{"compound": "wurtzite zinc monoxide", "space_group": "P6_3mc, No. 186", "system": "Zn-site vanadium, M_tot = 0 μ_B at q = +3, M_tot = 1 μ_B at q = +2", "method": "r²SCAN", "remark": "such barriers missed their lab check, and real ones can be far lower", "classical h⁺ capture barrier (CCD curve crossing, q_initial = +2) [eV]": 0.13}
{"compound": "amorphous Ga-Zn oxide (Ga:Zn = 5:1)", "system": "O atom (bonded to 2 Ga and 1 Zn; 2.50 Å from the defect) at an O vacancy (charge +2; the missing O was bonded to 3 Ga; nearest metals Ga at 2.3 Å, Ga at 2.3 Å, Ga at 2.9 Å, Ga at 3.0 Å and Zn at 3.3 Å)", "method": "HSE06 on r2SCAN geometries", "remark": "such values missed their lab check; a learned potential made the glass; includes a lasting rearrangement of the glass", "¹⁷O quadrupole coupling constant (C_Q) [MHz]": 7.00}
{"compound": "N on O's site with added H near the interface of amorphous HfO2 on amorphous In3GaZn2O8", "system": "2.6 Å into the amorphous In3GaZn2O8 from interface 1", "method": "r²SCAN", "remark": "one site in one model; one charge is only metastable; the glass itself may hold the carrier; the passivant doesn't stay bonded at the defect; the same calculation in HSE06 missed its lab check", "+1/0 trap level above the valence band edge of amorphous In3GaZn2O8 [eV]": -0.21}
{"compound": "thermal ALD of Rh on Rh(111) from Rh(acac)(CO)2, then AlH3(N(CH3)3)", "system": "doses: 10 Pa for 2 s then 100 Pa for 10 s, with 5 s purges, acac: acetylacetonate", "method": "a mean-field microkinetic model on r2SCAN+rVV10//rev-vdW-DF2 (worse than guessing on published processes)", "remark": "this model missed its lab check; the model has no sink for the precursor's carbon, so any that stays limits growth; saturation is unsure, as dense layers rebuild the surface; the slab's lower magnetic state isn't used; the cycles deposit an excess of the co-reactant's metal, with solid RhAl favoured; the co-reactant alone keeps depositing its own metal", "net growth per cycle (GPC) of Rh at 200 °C [atoms/nm²]": 0.00}